MACE-MPA-0+D3(BJ) (machine-learned potential) gives orthorhombic InAlAsBi (Pmm2) an average volume per atom of 30 Å^3/atom.